Calculated properties

According to rev-vdW-DF2, monoclinic C₂H₃AgClN [P2₁/m, #11] has a formation energy of -0.1 eV/atom.
At the r2SCAN+D3(BJ) level, monoclinic C₈H₈I₄ [P2₁/c, #14] (uniaxial ε_[010] = +3%, ε_⊥ = 0) shows a hole mass (harmonic mean over directions) of 1.383 m_e.
At the r2SCAN meta-GGA level, rhombohedral Sc-Rh-Cu-In compound Sc₄RhCu₂In [R3̄m, #166] shows a lattice constant a of 4.698 Å, a lattice constant c of 23.03 Å, a density of 5.937 g/cm³, a mean distance to the nearest neighbour of 2.772 Å, a shortest distance from Rh to its first shell of neighbours of 2.667 Å and a longest distance from Rh to its first shell of neighbours of 2.830 Å.
According to r2SCAN meta-GGA, orthorhombic Ca₃LaSe₄ (calcium lanthanum selenide) [Cmmm, #65] (uniaxially strained by -0.75% along [010]) has a volume of 27 Å³/atom.
At the HSE06 hybrid DFT level, rhombohedral CsCN [R3m, #160] shows a calculated band gap of 6.3 eV.
According to DFT (PBEsol), tetragonal Ru-Pt-Mn compound Ru₅Pt₄Mn [P4/mmm, #123] (at the lattice parameters of Fe₅Pt₄Mn) has a mean distance to the nearest neighbour of 2.605 Å and a mean distance from the Ru site to its 12 nearest neighbours of 2.652 Å.
At the PET-OMAD-S+D3(BJ) (machine-learned potential) level, monoclinic Mg₂HfZrN₄ (magnesium hafnium zirconium nitride) [P2/m, #10] shows a bulk modulus of 188 GPa.
At the MACE-MPA-0 (machine-learned potential) level, Sr2OsBiO6 [R-3] (on the lattice of Ba2OsBiO6) shows an elastic constant C44 of 35.26 GPa, a Poisson's ratio (Hill average) of 0.312, a longitudinal speed of sound in a polycrystal of 4.527 km/s, a transverse speed of sound in a polycrystal of 2.367 km/s and an elastic Debye temperature of 313.6 K.
According to DFT (PBEsol), cubic Zr-Pd-Au-Pb compound ZrPdAuPb [F4̄3m, #216] has a lowest optical phonon at the zone centre (negative if imaginary) of 83.22 cm⁻¹.
According to r2SCAN meta-GGA, trigonal PbCdS₂ (lead cadmium sulfide) [P3m1, #156] (at 0.5 GPa) has a volume of 30 Å³/atom.
According to DFT (PBEsol), tetragonal Ca-Ag-Sn compound Ca₃Ag₂Sn [P4/mmm, #123] (remark: without LO-TO splitting) has a highest zone-center phonon frequency of 188 cm-1.
According to rev-vdW-DF2, Sc2CI2 [P-3m1] (-1.5% biaxial strain in the (0001) plane) has an energy relative to the unstrained cell of 5.153 meV/atom and a mean in-plane stress, positive in tension of -2.471 GPa.